Calculations on an InGa2PAs2(100) slab [Imm2, orthorhombic] (slab thickness = 4.0 Å) with DFT-PBEsol yield a surface energy of 0.54 J/m^2.

With PW91+U, we obtain for a wurtzite zinc sulphide(11-20) slab (slab thickness = 5.8 Å) (remark: doubtful: it includes the strain energy of another functional's geometry) a surface energy of 0.45 J/m^2.